| Crystal | Space group | System | Functional | Remark | Result |
|---|---|---|---|---|---|
| RuSe4 | C2/m, monoclinic | - | OFR2 | - | density of electronic states g(E) within roughly 0.2 eV on either side of the Fermi level 0.312 states/eV per atom |
| B2 IrAl | Pm-3m, cubic | - | r2SCAN+SOC | - | density of electronic states g(E) within roughly 0.2 eV on either side of the Fermi level 0.204 states/eV per atom |
| AuCo2InSn4 | P-3m1 | - | r2SCAN | - | density of electronic states g(E) within roughly 0.2 eV on either side of the Fermi level 0.542 states/eV per atom |
| La2CuAu3In4 | P-4m2, tetragonal | - | PBEsol | doubtful | density of electronic states g(E) within roughly 0.2 eV on either side of the Fermi level 0.588 states/eV per atom |
| fcc metallic silver | - | (111)-plane biaxial strain: -0.75% | SCC-DFTB (tight binding) | - | density of electronic states g(E) within roughly 0.2 eV on either side of the Fermi level 0.335 states/eV per atom; average Fermi velocity 11.72 10⁵ m/s; energy difference ΔE with respect to the unstrained lattice 0.875 meV per atom; ⟨σ_∥⟩ (tension positive) -1.067 GPa |
| YbPt3B2 | P6/mmm, hexagonal | - | PBEsol | doubtful: two programs disagree under PBEsol | density of electronic states g(E) within roughly 0.2 eV on either side of the Fermi level 2.082 states/eV per atom |
| IrCu2Al4 | Cmmm | at 6 GPa | AM05 | - | density of electronic states g(E) within roughly 0.2 eV on either side of the Fermi level 0.240 states/eV per atom |
| YRh2AlGe | P4/nmm, tetragonal | - | LDA (VWN) | - | density of electronic states g(E) within roughly 0.2 eV on either side of the Fermi level 0.571 states/eV per atom |
| Sc6O | P-31m, trigonal | - | TASK | - | density of electronic states g(E) within roughly 0.2 eV on either side of the Fermi level 1.310 states/eV per atom |
| Ca5Cd4Sn | P4/mmm | on the lattice of Ca5In4Sn | LDA | - | density of electronic states g(E) within roughly 0.2 eV on either side of the Fermi level 0.669 states/eV per atom |
| orthorhombic tricopper germanide | - | +2% strain applied along the [100] axis | r2SCAN | - | density of electronic states g(E) within roughly 0.2 eV on either side of the Fermi level 0.259 states/eV per atom; energy difference ΔE with respect to the unstrained lattice 2.302 meV per atom; axial stress under uniaxial loading (tensile positive) 2.814 GPa |
| PdTe5 | C2/m, monoclinic | (001)-plane biaxial strain: -1% | r2SCAN | - | density of electronic states g(E) within roughly 0.2 eV on either side of the Fermi level 0.158 states/eV per atom; energy difference ΔE with respect to the unstrained lattice 0.960 meV per atom; ⟨σ_∥⟩ (tension positive) -0.512 GPa |
| NbIr2Co | Cmcm | - | rMS-RPBEl | - | density of electronic states g(E) within roughly 0.2 eV on either side of the Fermi level 0.510 states/eV per atom |
| Fe2WCSn | P4/mmm | +1% biaxial strain in the (001) plane | mBEEF | - | density of electronic states g(E) within roughly 0.2 eV on either side of the Fermi level 0.561 states/eV per atom; spin polarisation in the vicinity of the Fermi level -63.80 %; largest atomic spin magnetic moment 2.199 Bohr magnetons |
| CoCuAuNi2 | P4mm | +1.6% biaxial strain in the (001) plane | TM | - | density of electronic states g(E) within roughly 0.2 eV on either side of the Fermi level 0.900 states/eV per atom; spin polarisation in the vicinity of the Fermi level -58.65 %; largest atomic spin magnetic moment 1.862 Bohr magnetons |
| HfTiCu | P4/nmm, tetragonal | - | PBEsol | - | density of electronic states g(E) within roughly 0.2 eV on either side of the Fermi level 0.614 states/eV per atom |
| gamma-molybdenum monocarbide | - | sheared by +5.4% between the [0001] and [11-20] axes | r2SCAN | - | density of electronic states g(E) within roughly 0.2 eV on either side of the Fermi level 0.206 states/eV per atom; average Fermi velocity 5.725 10⁵ m/s; energy difference ΔE with respect to the unstrained lattice 24.79 meV per atom; τ_shear 14.10 GPa |
| PbSn2HgSe4 | Cmmm, orthorhombic | - | LDA | - | density of electronic states g(E) within roughly 0.2 eV on either side of the Fermi level 0.158 states/eV per atom |
| Nb2Si3C5 | I-4m2, tetragonal | - | PBEsol | - | density of electronic states g(E) within roughly 0.2 eV on either side of the Fermi level 0.260 states/eV per atom |
| A15 V3Pt | - | 4.5 GPa | TM | - | density of electronic states g(E) within roughly 0.2 eV on either side of the Fermi level 1.393 states/eV per atom |
| Ga4AsBi3 | P-43m, cubic | - | PBEsol | - | density of electronic states g(E) within roughly 0.2 eV on either side of the Fermi level 0.084 states/eV per atom; Hill-averaged shear modulus G_H 22.92 GPa; VRH-averaged elastic modulus E 59.08 GPa; elastic stiffness constant C11 68.58 GPa; elastic stiffness constant C12 35.66 GPa; elastic stiffness constant C44 28.61 GPa |
| MnAl | Pm-3m | - | GW (G0W0@PBE) | - | density of electronic states g(E) within roughly 0.2 eV on either side of the Fermi level 1.186 states/eV per atom; spin polarisation in the vicinity of the Fermi level -42.47 % |
| CaAuAg3 | I4mm, tetragonal | with the lattice vectors of CaAuCd3 | PBEsol | - | density of electronic states g(E) within roughly 0.2 eV on either side of the Fermi level 0.406 states/eV per atom; Hill-averaged shear modulus G_H 14.36 GPa; VRH-averaged elastic modulus E 38.38 GPa; elastic stiffness constant C11 48.19 GPa; elastic stiffness constant C12 28.58 GPa; elastic stiffness constant C13 34.00 GPa |
| LaY3Co2In2 | Cm, monoclinic | - | WC | - | density of electronic states g(E) within roughly 0.2 eV on either side of the Fermi level 0.738 states/eV per atom |
| Sr2Pt6Sn | C2/m, monoclinic | - | r2SCAN | - | density of electronic states g(E) within roughly 0.2 eV on either side of the Fermi level 0.359 states/eV per atom |
| MnPd2Li | Fm-3m, cubic | - | LDA | - | density of electronic states g(E) within roughly 0.2 eV on either side of the Fermi level 0.299 states/eV per atom; average Fermi velocity 6.255 10⁵ m/s; spin polarisation in the vicinity of the Fermi level -8.12 %; largest atomic spin magnetic moment 3.701 Bohr magnetons |
| Mo4AlGeC2 | P-6m2, hexagonal | (10-10)-plane biaxial strain: -1.2% | r2SCAN+rVV10 | - | density of electronic states g(E) within roughly 0.2 eV on either side of the Fermi level 0.523 states/eV per atom; energy difference ΔE with respect to the unstrained lattice 4.735 meV per atom; ⟨σ_∥⟩ (tension positive) -4.932 GPa |
| Mn4AlC2As | P-6m2, hexagonal | spin-restricted | PBEsol+SOC | - | density of electronic states g(E) within roughly 0.2 eV on either side of the Fermi level 1.110 states/eV per atom |
| CaFe2Si2 | I4/mmm, tetragonal | - | PBEsol+SOC | - | density of electronic states g(E) within roughly 0.2 eV on either side of the Fermi level 0.856 states/eV per atom; largest atomic spin magnetic moment 0.732 Bohr magnetons; maximum absolute local orbital moment 0.020 Bohr magnetons |
| Na2Cd2GeSn | P-6m2 | - | PBEsol+SOC | - | density of electronic states g(E) within roughly 0.2 eV on either side of the Fermi level 0.322 states/eV per atom |
| MgIrCuZn | Pmmm, orthorhombic | - | AM05 | - | density of electronic states g(E) within roughly 0.2 eV on either side of the Fermi level 0.287 states/eV per atom; average Fermi velocity 6.772 10⁵ m/s |
| Fe5Pt3 | I4/mmm, tetragonal | - | r2SCAN | - | density of electronic states g(E) within roughly 0.2 eV on either side of the Fermi level 0.796 states/eV per atom; spin polarisation in the vicinity of the Fermi level -63.96 %; Hill-averaged shear modulus G_H 37.77 GPa; VRH-averaged elastic modulus E 106.7 GPa; elastic stiffness constant C11 238.3 GPa; elastic stiffness constant C12 192.8 GPa |